compound & symmetry & method & magnetization M [μB/atom] \\
\hline
triclinic Sc$_{11}$Ta$_3$O$_{24}$ & P1 & DFT-r2SCAN & 0.00 \\